Calculated properties

r²SCAN+rVV10//rev-vdW-DF2 gives I adatom overlayer on Al/Ni-terminated NiAl(110) (supercell area of 0.94 nm²) (remark: not checked against measurements) an adlayer formation energy per adsorbate at 1.1/nm², with gas-phase I2 as the reference state of -1.85 eV, an adlayer formation energy per adsorbate at 2.1/nm², with gas-phase I2 as the reference state of -1.87 eV, an adlayer formation energy per adsorbate at 3.2/nm², with gas-phase I2 as the reference state of -1.88 eV, an adlayer formation energy per adsorbate at 4.3/nm², with gas-phase I2 as the reference state of -1.89 eV, an adlayer formation energy per adsorbate at 5.3/nm², with gas-phase I2 as the reference state of -1.78 eV and an adlayer formation energy per adsorbate at 6.4/nm², with gas-phase I2 as the reference state of -1.74 eV.
RPBE//rev-vdW-DF2 gives an adlayer of WCp on Si-terminated tetragonal WSi2(112) (supercell area of 1.66 nm²) (remark: not checked against measurements) an average formation energy per adsorbate with respect to solid W, CH4 gas and H2 gas, 0.6 adsorbates/nm² of 5.07 eV, an average formation energy per adsorbate with respect to solid W, CH4 gas and H2 gas, 1.2 adsorbates/nm² of 5.14 eV, an average formation energy per adsorbate with respect to solid W, CH4 gas and H2 gas, 1.8 adsorbates/nm² of 5.14 eV, an average formation energy per adsorbate with respect to solid W, CH4 gas and H2 gas, 2.4 adsorbates/nm² of 5.18 eV, an average formation energy per adsorbate with respect to solid W, CH4 gas and H2 gas, 3.0 adsorbates/nm² of 5.70 eV and an average formation energy per adsorbate with respect to solid W, CH4 gas and H2 gas, 3.6 adsorbates/nm² of 6.05 eV.
RPBE//rev-vdW-DF2 gives an adlayer of OH on N-terminated ε-TaN(10-11) (1.12 nm² cell) (remark: not checked against measurements) an average formation energy per adsorbate at a coverage of 0.9 nm⁻², relative to gas-phase H2O and H2 of -1.63 eV, an average formation energy per adsorbate at a coverage of 3.6 nm⁻², relative to gas-phase H2O and H2 of -1.66 eV, an average formation energy per adsorbate at a coverage of 5.4 nm⁻², relative to gas-phase H2O and H2 of -1.43 eV, an average formation energy per adsorbate at a coverage of 7.1 nm⁻², relative to gas-phase H2O and H2 of -1.33 eV, an average formation energy per adsorbate at a coverage of 8.9 nm⁻², relative to gas-phase H2O and H2 of -1.22 eV and an average formation energy per adsorbate at a coverage of 10.7 nm⁻², relative to gas-phase H2O and H2 of -1.04 eV.
rev-vdW-DF2 predicts that an adlayer of CN on Si-terminated IrSi(011) (axes b < a < c) (supercell area of 1.57 nm²) (remark: not checked against measurements; the surface itself rearranges; at best metastable in rev-vdW-DF2) has a ΔEf per adsorbate at θ = 12.7 nm⁻² (ref. CH4(g), NH3(g), H2(g)) of 3.25 eV.
rev-vdW-DF2 gives an adlayer of CHC on the Al-terminated (110) surface of Al3Ti (supercell area of 1.4 nm²) (remark: not checked against measurements; the surface itself rearranges; lies above a mixture of thinner and denser layers in rev-vdW-DF2) an average formation energy per adsorbate at a coverage of 2.9 nm⁻², relative to gas-phase CH4 and H2 of 2.99 eV.
rev-vdW-DF2 gives the Ru(10-15) surface with a cyclopentadienyl adlayer (supercell area of 1.35 nm²) (remark: not checked against measurements) an average formation energy per adsorbate at a coverage of 0.7 nm⁻², relative to gas-phase CH4 and H2 of 3.30 eV, an average formation energy per adsorbate at a coverage of 1.5 nm⁻², relative to gas-phase CH4 and H2 of 3.42 eV, an average formation energy per adsorbate at a coverage of 2.2 nm⁻², relative to gas-phase CH4 and H2 of 3.47 eV, an average formation energy per adsorbate at a coverage of 3.0 nm⁻², relative to gas-phase CH4 and H2 of 3.55 eV and an average formation energy per adsorbate at a coverage of 4.4 nm⁻², relative to gas-phase CH4 and H2 of 4.50 eV.
r²SCAN+rVV10//rev-vdW-DF2 predicts that the (110) facet of CoSi2, Co/Si-terminated, with adsorbed SiF (supercell area of 1.21 nm²) (remark: not checked against measurements) has a ΔEf per adsorbate at θ = 0.8 nm⁻² (ref. HF(g), SiH4(g), H2(g)) of -2.26 eV, a ΔEf per adsorbate at θ = 2.5 nm⁻² (ref. HF(g), SiH4(g), H2(g)) of -2.06 eV, a ΔEf per adsorbate at θ = 4.9 nm⁻² (ref. HF(g), SiH4(g), H2(g)) of -2.02 eV, a ΔEf per adsorbate at θ = 7.4 nm⁻² (ref. HF(g), SiH4(g), H2(g)) of -2.05 eV, a ΔEf per adsorbate at θ = 9.9 nm⁻² (ref. HF(g), SiH4(g), H2(g)) of -1.97 eV and a ΔEf per adsorbate at θ = 10.7 nm⁻² (ref. HF(g), SiH4(g), H2(g)) of -1.87 eV.
rev-vdW-DF2 gives an adlayer of SiH on the Si-terminated (110) surface of Mo5Si3 (supercell area of 1.01 nm²) (remark: not checked against measurements) an average formation energy per adsorbate at a coverage of 12.9 nm⁻², relative to gas-phase SiH4 and H2 of -0.18 eV.
rev-vdW-DF2 gives the NH2/MoSi2(110) adlayer (tetragonal, Mo/Si-terminated substrate) (supercell area of 1.25 nm²) (remark: not checked against measurements) an average formation energy per adsorbate at a coverage of 0.8 nm⁻², relative to gas-phase NH3 and H2 of -0.89 eV, an average formation energy per adsorbate at a coverage of 3.2 nm⁻², relative to gas-phase NH3 and H2 of -0.77 eV, an average formation energy per adsorbate at a coverage of 5.6 nm⁻², relative to gas-phase NH3 and H2 of -0.64 eV, an average formation energy per adsorbate at a coverage of 7.2 nm⁻², relative to gas-phase NH3 and H2 of -0.60 eV and an average formation energy per adsorbate at a coverage of 8.8 nm⁻², relative to gas-phase NH3 and H2 of -0.54 eV.
r²SCAN+rVV10//rev-vdW-DF2 gives F adlayer on PtSi(011) with Si termination, indexed with b < a < c (supercell area of 1.58 nm²) (remark: not checked against measurements; the surface itself rearranges; lies above a mixture of thinner and denser layers in rev-vdW-DF2; may be far too high, as forms that rebuild the surface were set aside) an adlayer formation energy per adsorbate at 7.6/nm², with gas-phase F2 as the reference state of -4.40 eV.
optB88-vdW//rev-vdW-DF2 gives an adlayer of CH3C on Co/Si-terminated CoSi(100) (1.17 nm² cell) (remark: not checked against measurements; the surface itself rearranges; lies above a mixture of thinner and denser layers in rev-vdW-DF2) an average formation energy per adsorbate at a coverage of 9.4 nm⁻², relative to gas-phase CH4 and H2 of 2.51 eV.
rev-vdW-DF2 predicts that a C5H4Me adsorbate layer on the (111) facet of Rh (supercell area of 1.57 nm²) (remark: not checked against measurements) has an average formation energy per adsorbate at a coverage of 0.6 nm⁻², relative to gas-phase CH4 and H2 of 3.98 eV, an average formation energy per adsorbate at a coverage of 1.3 nm⁻², relative to gas-phase CH4 and H2 of 4.05 eV, an average formation energy per adsorbate at a coverage of 1.9 nm⁻², relative to gas-phase CH4 and H2 of 4.11 eV, an average formation energy per adsorbate at a coverage of 2.5 nm⁻², relative to gas-phase CH4 and H2 of 4.18 eV and an average formation energy per adsorbate at a coverage of 3.2 nm⁻², relative to gas-phase CH4 and H2 of 4.83 eV.
optB88-vdW//rev-vdW-DF2 predicts that SiH on Pt(111) (supercell area of 1.29 nm²) (remark: the surface itself rearranges; may be far too high, as forms that rebuild the surface were set aside) has an average formation energy per adsorbate at a coverage of 7.8 nm⁻², relative to gas-phase SiH4 and H2 of -1.76 eV.
rev-vdW-DF2 predicts that the (110) facet of RuAl, Al/Ru-terminated, with adsorbed CHC (supercell area of 1.01 nm²) (remark: not checked against measurements) has an average formation energy per adsorbate at a coverage of 6.9 nm⁻², relative to gas-phase CH4 and H2 of 2.61 eV and an average formation energy per adsorbate at a coverage of 7.9 nm⁻², relative to gas-phase CH4 and H2 of 2.76 eV.
optB88-vdW//rev-vdW-DF2 gives adsorbed layer of F atoms on Co(0001) (supercell area of 0.85 nm²) (remark: not checked against measurements) an adlayer formation energy per adsorbate at 15.3/nm², with gas-phase F2 as the reference state of -2.95 eV and an adlayer formation energy per adsorbate at 18.8/nm², with gas-phase F2 as the reference state of -2.73 eV.
r²SCAN+rVV10//rev-vdW-DF2 predicts that (CH3)3CN on Mo(111) (supercell area of 1.55 nm²) (remark: not checked against measurements; a forced packing, past saturation) has a ΔEf per adsorbate at θ = 5.8 nm⁻² (ref. CH4(g), NH3(g), H2(g)) of 3.65 eV.